Simulation summary

| compound | symmetry | case | functional | volume [A^3/atom] |
|---|---|---|---|---|
| HfZrTi$_{2}$Si$_{4}$ | Pmmm, No. 47 | pressurized to 3 GPa | PET-OMAD-S (machine-learned potential) | 15.3 |